Computed values

gaseous ScCl2(NiPr2)⁺, doublet, cation of: dichloro(diisopropylamido)scandium
functional: ωB97X-D3(BJ)
Hirshfeld atomic charge of Sc: 0.63 e
Hirshfeld charge per Cl atom: -0.18 e
ligand charge (Hirshfeld), diisopropylamido: 0.74 e
Hirshfeld ρs(Sc): 0.03
Hirshfeld spin population on each Cl atom: 0.01
Hirshfeld spin population on the N(iPr)2 ligand: 0.95